Simulation summary

Compound & System & Theory & Remark & Total EI cross section (15 eV) [Å²] & Total EI cross section (20 eV) [Å²] & Total EI cross section (30 eV) [Å²] & Total EI cross section (50 eV) [Å²] & Total EI cross section (70 eV) [Å²] & Total EI cross section (100 eV) [Å²] \\
\hline
gaseous CF2 & name: difluorocarbene & binary-encounter-Bethe (BEB) theory on G0W0 levels//ωB97X-D3(BJ) & not checked against measurements & 0.161 & 0.557 & 1.72 & 3.07 & 3.65 & 3.92 \\
gaseous CF3SF5 & name: trifluoromethylsulfur pentafluoride & binary-encounter-Bethe (BEB) theory on G0W0 levels//ωB97X-D3(BJ) & not checked against measurements & 0.0273 & 1.07 & 4.80 & 9.44 & 11.6 & 12.8 \\
gaseous SnCl(OH)3 & name: chlorotrihydroxotin & binary-encounter-Bethe (BEB) theory on G0W0 levels//ωB97X-D3(BJ) & not checked against measurements & 1.11 & 3.71 & 7.62 & 11.2 & 12.2 & 12.2 \\
gaseous IrF4 & name: iridium tetrafluoride & binary-encounter-Bethe (BEB) theory on G0W0 levels//ωB97X-D3(BJ) & not checked against measurements & 0.226 & 1.62 & 4.60 & 7.69 & 8.96 & 9.55 \\
gaseous ZrF4(CO) & name: carbonyltetrafluorozirconium & binary-encounter-Bethe (BEB) theory on G0W0 levels//ωB97X-D3(BJ) & not checked against measurements & 0.0249 & 1.67 & 5.03 & 8.69 & 10.3 & 11.1 \\
gaseous TaF4(OH) & name: tetrafluoro(hydroxo)tantalum & binary-encounter-Bethe (BEB) theory on G0W0 levels//ωB97X-D3(BJ) & not checked against measurements & 0.0811 & 1.59 & 4.74 & 8.08 & 9.56 & 10.3 \\